According to r2SCAN with HSE06 band edges, Cl$_{\mathrm{O}}$ in TiGe$_2$O$_6$ (space group C2/c, No. 15) (Wyckoff site 8f, x = 0.13, y = 0.48, z = 0.94, optimal growth conditions for forming this defect) (remark: further charges may be stable) has a formation energy with Fermi level at valence band top (charge +1) of -2.29 eV, a formation energy with Fermi level at valence band top (charge 0) of 1.63 eV and a formation energy with Fermi level at valence band top (charge -1) of 5.92 eV. At the r2SCAN+rVV10 with HSE06 band edges level, Sn on S's site in 2H-WS2 (space group P63/mmc) (in the growth that favours it most) shows a formation energy with Fermi level at valence band top (charge +2) of 2.56 eV, a formation energy with Fermi level at valence band top (charge +1) of 2.32 eV, a formation energy with Fermi level at valence band top (charge 0) of 2.38 eV, a formation energy with Fermi level at valence band top (charge -1) of 3.03 eV and a formation energy with Fermi level at valence band top (charge -2) of 4.16 eV. At the r2SCAN with HSE06 band edges level, Al$_{\mathrm{Si}}$ in Tb$_3$CuSiSe$_7$ (space group P6$_3$, No. 173) (at the defect's most favorable μ limit) shows a formation energy with Fermi level at valence band top (charge 0) of 1.00 eV and a formation energy with Fermi level at valence band top (charge -1) of 1.04 eV. According to r2SCAN with HSE06 band edges, C$_{\mathrm{Bi}}$ in half-Heusler ZrCoBi (at the defect's most favorable μ limit) has a formation energy with Fermi level at valence band top (charge +3) of 3.94 eV, a formation energy with Fermi level at valence band top (charge +2) of 4.41 eV, a formation energy with Fermi level at valence band top (charge 0) of 5.32 eV and a formation energy with Fermi level at valence band top (charge -1) of 5.94 eV. According to r2SCAN+rVV10 with HSE06 band edges, Mg$_{\mathrm{In}}$ in Ba$_3$In$_2$P$_4$ (space group C2/c, No. 15) (at the defect's most favorable μ limit) has a formation energy with Fermi level at valence band top (charge +2) of 0.88 eV, a formation energy with Fermi level at valence band top (charge +1) of 0.74 eV and a formation energy with Fermi level at valence band top (charge -1) of 1.04 eV. At the r2SCAN+rVV10 with HSE06 band edges level, Hg$_{\mathrm{Cd}}$ in HgCd$_2$Te$_2$Se (space group Cmc2$_1$, No. 36) (at the defect's most favorable μ limit) shows a formation energy with Fermi level at valence band top (charge 0) of 0.08 eV. According to r2SCAN+rVV10 with HSE06 band edges, Co$_{\mathrm{Sb}}$ in CaAgSbTe$_3$ (space group P2$_1$/m, No. 11) (at the defect's most favorable μ limit) (remark: further charges may be stable) has a formation energy with Fermi level at valence band top (charge -1) of 1.49 eV and a formation energy with Fermi level at valence band top (charge -2) of 2.15 eV. At the r2SCAN+rVV10 with HSE06 band edges level, N on S's site in Mg4Se3S (space group Pmn21) (in the growth that favours it most) shows a formation energy with Fermi level at valence band top (charge +3) of 3.13 eV, a formation energy with Fermi level at valence band top (charge 0) of 2.33 eV and a formation energy with Fermi level at valence band top (charge -1) of 3.13 eV. According to r2SCAN+rVV10 with HSE06 band edges, Vac$_{\mathrm{Mo}}$ in Cu$_2$MoSe$_4$ (space group P$\bar{4}$2m, No. 111) (at the defect's most favorable μ limit) has a formation energy with Fermi level at valence band top (charge +1) of 1.50 eV, a formation energy with Fermi level at valence band top (charge 0) of 1.81 eV, a formation energy with Fermi level at valence band top (charge -1) of 2.75 eV and a formation energy with Fermi level at valence band top (charge -2) of 4.32 eV. At the r2SCAN+rVV10 with HSE06 band edges level, F$_{\mathrm{Se}}$ in CsAs$_2$Se$_3$ (space group Pnma, No. 62) (defect on 8d at 0.12, 0.51, 0.34, under the growth conditions where it forms most easily) shows a formation energy with Fermi level at valence band top (charge +1) of -0.09 eV, a formation energy with Fermi level at valence band top (charge 0) of 1.21 eV and a formation energy with Fermi level at valence band top (charge -1) of 2.82 eV. According to r2SCAN with HSE06 band edges, Cl$_{\mathrm{O}}$ in Y$_2$ZnO$_4$ (space group C2/m, No. 12) (Wyckoff position 4i (0.3, 0, 0.93), at the chemical potential limit that most favours the defect) has a formation energy with Fermi level at valence band top (charge +1) of -1.65 eV, a formation energy with Fermi level at valence band top (charge 0) of 1.58 eV and a formation energy with Fermi level at valence band top (charge -1) of 3.97 eV. At the r2SCAN with HSE06 band edges level, As on Ge's site in BaGe2 (space group Pnma) (site 4c at 0.2 0.25 0.46, in the growth that favours it most) (remark: further charges may be stable) shows a formation energy with Fermi level at valence band top (charge +1) of -0.07 eV, a formation energy with Fermi level at valence band top (charge 0) of 0.82 eV and a formation energy with Fermi level at valence band top (charge -1) of 1.69 eV.